reaction Al(CH3)2Cl* → Al(CH3)Cl* + CH3* on Al-terminated RuAl(100) precovered with 1.9 tmm per nm², 1.07 nm² cell, tmm: trimethylenemethane by harmonic transition-state theory on r2SCAN+rVV10//rev-vdW-DF2 (remark: the same calculation in rev-vdW-DF2 missed its lab check on clean surfaces' barriers; the barrier may be too high, as the path starts above the reactants' lowest state; no saddle, and the path may rise further; may be too fast, as any rise to the separated fragments isn't counted) → log₁₀ of the forward rate constant kf (s⁻¹) at 200 °C 1.6, log₁₀ of the forward rate constant kf (s⁻¹) at 300 °C 3.4, log₁₀ of the forward rate constant kf (s⁻¹) at 400 °C 4.7, log10 of the reactive uptake coefficient at 300 °C, excluding site blocking by the layer 0.0
amorphous indium gallium zinc oxide with an atomic ratio of In:Ga:Zn = 2:3:1, In atom (bonded to 5 O at 2.05 to 2.52 Å), defect-free, quenched sample 8 by LAK on r2SCAN geometries (remark: such values missed their lab check, which had only other elements; a learned potential made the glass) → ¹¹⁵In quadrupole coupling C_Q (eQV_zz/h) 203 MHz
TiRu (Pm-3m), C bound to the Ti vacancy, C next to 4 Ru and 1 Ti by r2SCAN → minimum C-Ru distance 2.12 Å, minimum C-Ti distance 2.17 Å, C–vacancy distance (vacancy on the nearest ideal Ti site) 1.09 Å
amorphous In-Zn mixed oxide with a molar In-to-Zn ratio of 5:1, In atom (bonded to 6 O; 3.46 Å from the defect) at interstitial H (charge -1; as H on metal; nearest metals In at 1.7 Å, In at 2.5 Å, In at 3.1 Å, In at 3.3 Å and In at 3.4 Å) by r2SCAN (remark: not checked against measurements; a learned potential made the glass; usually not the lowest form at this charge; includes a lasting rearrangement of the glass; without the cell's charged background, about 0.2 eV higher per unit of positive charge; with the core hole its sign may differ) → In 1s binding energy shift in the initial-state approximation, relative to the In mean in the pristine film -0.10 eV, change in the atom's initial-state In 1s binding energy on introducing the defect 0.00 eV
initially bare hexagonal La2O3(0001), after replacing 0.8 O per nm² by 2 F each, 1.20 nm² cell by r2SCAN+rVV10 → initial-state mean Bader charge of the surface lanthanum atoms that go on to bond 1 added F 2.09 e, mean QTAIM (Bader) atomic charge of surface La in the modified surface, 1 added F attached 2.11 e, mean d(La–O) of intact back bonds, pre-modification, surface La receiving 1 added F 2.552 Å, mean bond distance from surface La carrying 1 added F to its back-bonded O neighbors, intact bonds, after modification 2.550 Å
layered hexagonal (held flat) GaN with Sr on 4.17% of the cation sites and Ge on 4.17% of the cation sites, stress-free, one quasi-random Ga44Sr2Ge2N48 cell by LDA (remark: not checked against measurements) → lattice constant a 3.319 Å, c-axis lattice parameter 4.667 Å
amorphous indium gallium zinc oxide with an atomic ratio of In:Ga:Zn = 2:1:1, O atom (bonded to 2 In and 1 Ga; 3.42 Å from the defect) at an O vacancy (charge +2; the missing O was bonded to 2 In, 1 Ga and 1 Zn; nearest metals In at 2.1 Å, Ga at 2.4 Å, In at 2.7 Å, Zn at 2.7 Å and In at 3.5 Å) by r2SCAN (remark: such values missed their lab check; a learned potential made the glass) → ¹⁷O C_Q 5.18 MHz, quadrupolar asymmetry parameter ηQ 0.29
clean AlN(10-10), C atom (in C2H6N; bonded to 3 H and N; C-N 1.45 Å) of reacted HfCp(NMe2)3 (split into C9H17HfN2 (on Al and N) and C2H6N (on Al)), coverage 0.59 per nm² by r2SCAN ΔSCF on r2SCAN+rVV10 geometries (remark: its lab check passed, but had no case like this; other products may be lower) → C 1s BE (vs. E_vac of the adsorbate-free surface, one-point calibration to experiment) 289.94 eV
zircon-type HfSiO4, N_O-Si_Hf complex, charge 0, Cs symmetry, local vibrational mode: the highest of 3, mainly a stretch of Si-N, in a phonon gap by r2SCAN (remark: may depend on the cell's size and k-points) → modal KE fraction (O neighbour, 1.86 Å from defect Si) 0.02, angle of the mode eigenvector to the crystallographic c axis at the defect's nitrogen atom 53 °
H-covered Si(001)-2×1, strained by −3.0% in its plane, neutral S atom on Si's site, 2.22 nm² cell by r2SCAN+rVV10 (remark: this method missed its lab check; a carrier lies partly on the slab's underside; includes a rearrangement of the surface; other bonds change too; the dopant has lost some of that site's bonds) → surface segregation energy from the 9th to the 3rd atomic layer (between dimer rows), negative if favored -0.06 eV
Ni interstitial in a-Al2SiO5, charge +1, Fermi level at mid-gap, mean over cells' lowest sites by PBEsol on r2SCAN geometries (remark: not checked against measurements; a learned potential made the glass) → solution energy relative to bulk Ni 2.00 eV, incorporation energy relative to an isolated Ni atom -3.46 eV
β-Si3N4(0001) slab capped with 6.0 NH2/nm² and 6.0 NH/nm², etch step (*N)2(*NH)Si(CF3) + HF(g) → (*N)2(*NH)SiF + CHF3(g) (HF replacing CF3), 1.50 nm² cell by HSE06-D3(BJ)//r2SCAN+rVV10 with a CCSD(T) cluster correction (remark: not checked against measurements) → adsorption energy E_ads before reaction (negative = exothermic) -0.50 eV, reaction energy from separated reactants to separated products -1.86 eV, final-state energy relative to the separated reactants (products still adsorbed) -2.14 eV, energy required to desorb the volatile reaction product 0.28 eV
monoclinic ZrO2, Nb_Zr-O_i complex, charge 0, spin 1/2, about C1 symmetry, nucleus: Nb with 7 O at 1.92 to 2.39 Å, part of the defect, 3.72 Å from the atom with the most spin by DD-PBE0 on HSE06 geometries (remark: this charge is never the stable one) → local spin population from Voronoi analysis -0.001 electrons
α-quartz SiO2(10-10) with 7.6 vicinal silanols per nm², ordered monolayer of the aminosilane C14H16F17NSi (O-H* + R-SiMe2(NMe2) → O-SiMe2R* + HNMe2, R = 1H,1H,2H,2H-perfluorodecyl), 2.55 molecules per nm², 2 per cell by optB88-vdW on rev-vdW-DF2 geometries (remark: this kind of calculation missed its lab check; such changes were mostly too negative) → work function shift ΔΦ on coating (vacuum-level step, excluding band bending) 0.15 eV
interstitial H defect in the near-interface region of a SiO2/4H-SiC(11-20) stack, 1.8 Å into the amorphous SiO2 from interface 1, bonded to 1 O at charge +1, bonded to 1 O at charge -1 by HISS (remark: one site in one model; a metastable level in HSE06; its rebonding leaves an atom further out short of a bond; the defect moves or rebonds away from this site; the H stays a proton, with its electrons on the stack's own atoms; its depth differs with its charge; the same calculation in HSE06 missed its lab check) → (+1/0) charge transition level above the VBM of 4H-SiC 2.46 eV
diffusion of Sb along the (10-12)[1-210] symmetric tilt GB in hcp Ru by PBEsol (remark: the same calculation in r2SCAN missed its lab check) → migration energy of the Sb–vacancy pair on Ru sites along [1-210] 2.66 eV, migration energy of the Sb–vacancy pair on Ru sites along [10-1-1] 3.20 eV
monoclinic HfO2 (P21/c), N_O-Sc_Hf complex, charge +1, spin 1/2, on the O site with 3 Hf at a mean 2.08 Å, about C1 symmetry, nucleus: Hf with 7 O at 2.07 to 2.26 Å, 3.1 Å from the atom with the most spin by DD-PBE0 on HSE06 geometries (remark: the isotropic part lacks core polarization) → ¹⁷⁷Hf Fermi contact hyperfine interaction 18.7 MHz, ¹⁷⁷Hf anisotropic hyperfine parameter b (A∥ = a + 2b) 1.56 MHz
2H-MoS2, F_S-H_i complex, 2H polytype, at the measured lattice, charge -1, Cs symmetry, local vibrational mode: the 4th highest of 4, in a phonon gap by r2SCAN → KE(defect F)/KE(mode) 0.53, kinetic energy fraction of the mode localized on the larger contributor of the 2 Mo neighbors at 1.84 Å from the defect H 0.07, squared amplitude of the normalised mass-weighted eigenvector on a Mo atom 1.84 Å from the defect H, smaller of 2 such values 0.06, fraction of the mode's kinetic energy on a Mo atom 2.06 Å from the defect's F atom 0.03, angle of the mode eigenvector to the crystallographic c axis at the defect's fluorine atom 56 °
amorphous In-Ga mixed oxide with a molar In-to-Ga ratio of 1:5, Ga atom (neighbours O at 1.90, 1.90, 1.95 and 2.05 Å; H at 1.66 Å; nearest metal Ga at 2.86 Å; 1.66 Å from the defect) at an O vacancy holding two H (charge 0; as two H on metals; the missing O was bonded to 3 Ga; nearest metals Ga at 2.0 Å, Ga at 2.1 Å, Ga at 2.5 Å, Ga at 3.4 Å and In at 3.5 Å) by r2SCAN ΔSCF (remark: not checked against measurements; a learned potential made the glass) → core-electron binding energy shift ΔCEBE of Ga 2p from the Ga mean in the defect-free film -0.23 eV
glassy In2O3, In atom (bonded to 5 O at 2.07 to 2.20 Å) (the lower in coupling of 2 such), defect-free, quenched sample 6 by LAK on r2SCAN geometries (remark: such values missed their lab check, which had only other elements; a learned potential made the glass) → ¹¹⁵In quadrupole coupling C_Q (eQV_zz/h) -220 MHz
interstitial H near the SiO2/GaN interfaces on both polar faces, 1.6 Å into the amorphous SiO2 from interface 1, the Ga face, (0001), of GaN against SiO2, bonded to 1 O at charge +1, bonded to 1 Ga at charge -1 by HSE06 (remark: one site in one model; a metastable level; the H stays a proton, with its electrons on the stack's own atoms; this method missed its lab check; includes rebonding) → mass-weighted atomic displacement on charge capture or emission, ΔQ (0/-1) 4.4 amu^½ Å
amorphous Al2O3 with 7.2 F atoms/nm², C atom (bonded to H, 2 C and Mg; C-C 1.42 Å, C-Mg 2.36 Å; one of 5 alike) of intact adsorbed MgCp2, coverage 0.90 per nm² by r2SCAN+rVV10 (remark: one small patch, and a learned potential made the glass; the surface is metastable, as it has a lower form; partly dissociated, with a bond stretched by over 18%; a bond of the surface opens) → C-H bond distance 1.08 Å, height relative to the topmost heavy atom of the surface before adsorption 2.5 Å
one Br atom on free-standing monolayer h-BN with a single B vacancy whose 3 rim atoms are replaced by O, where it lands by rev-vdW-DF2 on r2SCAN+rVV10 geometries → net spin moment 1 Bohr magnetons
one H2O molecule on free-standing graphene with a trivacancy by HSE06-D3(BJ) on r2SCAN+rVV10 geometries (remark: r2SCAN+rVV10 missed its lab check on the few such cases measured; bonds of the sheet break open; one such state, which may not be the lowest) → energy relative to the free gas, dissociated and chemisorbed -3.62 eV
abstraction Hf(CH3O)4(g) + NH2(g) → Hf(CH3O)3(HCHO)(g) + NH3(g) by ωB97X-D3(BJ) → C–H bond distance (reacting bond, first reactant) 1.10 Å, Mayer bond order (MBO) of the reactive C–H bond in the first reactant 0.98, Hirshfeld charge of Hf in the first reactant 0.88 e, q(C) at the reaction center of reactant 1 (Hirshfeld) -0.03 e
Si4O5N2 with an amorphous structure, reaction Si-N + HBr → Si-Br + H-N of one molecule with one Si-N bond, at one 1.73 Å bond picked as typical, with the attacked Si bonded to 2 O and 2 N, and the leaving N to 3 Si at angles of 107° and 129° to the bond, before the molecule comes by r2SCAN+rVV10 (remark: a learned potential made the glass) → partial charge of the attacked silicon from Bader analysis 3.18 e, QTAIM charge of the leaving N atom -2.31 e
one F atom on freestanding graphene bearing a divacancy whose 4 pore-rim carbon atoms have been exchanged for N, at the transition state for passing through by rev-vdW-DF2 on r2SCAN+rVV10 geometries → net spin moment 0.82 Bohr magnetons
rutile GeO2 (P42/mnm) with W on 2.08% of the Ge sites (7.5×10²⁰ cm⁻³), periodic array of neutral dopants, at the undoped r2SCAN lattice, site symmetry mmm, no spin-orbit coupling by LAK on r2SCAN geometries (remark: not checked against measurements; another form is close in energy, and other methods may prefer it) → computed centre of the second-lowest majority-spin W d defect level in the gap relative to the valence-band edge 2.81 eV, computed bottom of the second-lowest majority-spin W d level in the gap (above the valence band edge) 2.81 eV, computed top of the second-lowest majority-spin W d level in the gap (above the valence band edge) 2.82 eV, occupation of the second-lowest majority-spin W d level in the band gap 98 %, share on W of the second-lowest majority-spin W d level in the gap 70 %
reaction Rh(EtCp)(cod)* → Rh(EtCp)* + cod* on Rh(211) precovered with 7.9 O per nm², 1.78 nm² cell, cod: 1,5-cyclooctadiene by r2SCAN+rVV10//rev-vdW-DF2 (remark: the same calculation in rev-vdW-DF2 missed its lab check on clean surfaces' barriers; the layer rearranges into a higher form than its reference, and a lower one may exist; the clean surface was searched harder than the layer; DFT didn't follow the whole path; the slab's lower magnetic state isn't used; it binds differently on the clean surface; the clean surface's value is doubtful) → transition-state energy relative to that on the clean surface, both referenced to the gas phase 3.00 eV
clean anatase TiO2(101) surface, Ti atom (in C9H21O3Ti; bonded to 3 O, and to 2 O of the surface) of the adsorbed product of the step Ti(OiPr)4 → Ti(OiPr)3* + OiPr*, coverage 0.86 per nm² by PBEsol ΔSCF on r2SCAN+rVV10 geometries (remark: its lab check passed, but had no case like this; the product may have lower forms; less sure for a transition metal in a compound) → Ti 2p3/2 binding energy shift relative to the substrate peak -0.06 eV
bare Co(0001), C atom (bonded to H and 2 N; C-N 1.33 to 1.35 Å) of intact adsorbed 1,2,4-triazole, coverage 1.19 per nm² by PBEsol ΔSCF on r2SCAN+rVV10 geometries (remark: its lab check passed, but had no case like this) → C 1s BE (vs. EF, one-point calibration to experiment) 285.77 eV
scission of surface-bound CH2CHCH into surface-bound C2H2 and CH2 on the Co/Si termination of CoSi2(110) by harmonic transition-state theory on optB88-vdW//rev-vdW-DF2 (remark: the same calculation in rev-vdW-DF2 missed its lab check on barriers) → log₁₀ of the forward rate constant kf (s⁻¹) at 200 °C 0.0, log₁₀ of the forward rate constant kf (s⁻¹) at 300 °C 2.3, log₁₀ of the forward rate constant kf (s⁻¹) at 400 °C 4.0, lg(k_rev/s⁻¹) at 300 °C, site-normalised, unit coverages 1.7